DFT results

| compound | space group | system | functional | specific surface energy [J m⁻²] |
|---|---|---|---|---|
| Co2FeSc | R-3m, No. 166 | (01-18) surface plane | r²SCAN | 2.24 |